Calculated properties

Ti5Te4 (I4/m), neutral Te-on-Ti antisite (12-fold site), 27-atom cell, Te-rich by PET-OMat-S (machine-learned potential) -> E_f 0.21 eV